PET-OMAD-S (machine-learned potential) run on orthorhombic Au1 Cl2 Rb3 [Immm] finished: lowest zone-center optical phonon frequency (negative if imaginary) = 38.21 cm^-1
HSEsol run on In2B2AsSb3 [P-4m2] finished: lowest zone-center optical phonon frequency (negative if imaginary) = 30.94 cm^-1
DFT-r2SCAN run on cubic Ir3 Rh1 [Pm-3m] finished: lowest zone-center optical phonon frequency (negative if imaginary) = 141.0 cm^-1, electron-phonon coupling constant λ = 0.441, electron mean free path λ (300 K) = 7.490 nm
DFT-HSE06 run on tetragonal Hg3 La2 Sr1 [P4/mmm], +3% shear strain between [100] and [001] finished: lowest zone-center optical phonon frequency (negative if imaginary) = 39.37 cm^-1